{"compound": "Si(100)(2×1) with H–Si–Si–H dimers after replacement of H by F to a coverage of 0.8 × 10¹⁴ atoms/cm²", "system": "recoil ejection of F from the surface, kick along the outward normal to the F atom, which has 1 F-Si bond to the surface and is outermost, 1.18 nm² cell at 0 K, one trajectory after a recoil of 6.766 eV", "method": "r2SCAN molecular dynamics", "force pulling the F back (at 6.78 fs) [eV/Å]": 3.79, "force pulling the F back (at 14.87 fs) [eV/Å]": 2.94, "force pulling the F back (at 23.87 fs) [eV/Å]": 2.12, "force pulling the F back (at 35.87 fs) [eV/Å]": 1.14, "force pulling the F back (at 49.37 fs) [eV/Å]": 0.56, "force pulling the F back (at 65.87 fs) [eV/Å]": 0.28}
{"compound": "initially bare TiN(100), then modified (N replaced by 3 F: 5.6 per nm²)", "system": "recoil ejection of F from the surface, kick along the outward normal to the F atom, which has 1 F-Ti bond to the surface and lies 0.02 Å below the highest atom, 0.71 nm² cell at 0 K, one trajectory after a recoil of 8.328 eV", "method": "r2SCAN molecular dynamics", "remark": "the fragment may still share charge with the slab where its flight was stopped", "force pulling the F back (at 5.93 fs) [eV/Å]": 2.19, "force pulling the F back (at 12.25 fs) [eV/Å]": 2.81, "force pulling the F back (at 18 fs) [eV/Å]": 2.67, "force pulling the F back (at 25.59 fs) [eV/Å]": 2.10, "force pulling the F back (at 33.98 fs) [eV/Å]": 1.67, "force pulling the F back (at 44.7 fs) [eV/Å]": 0.94}